With CCSD(T)//ωB97X-D3(BJ), we obtain for the gas-phase dissociative ionization e⁻ + SiCl2(NH2)2 → SiCl(NH2)2⁺ + Cl + 2 e⁻ (remark: not checked against measurements) a thermochemical threshold at 0 K of 11.11 eV.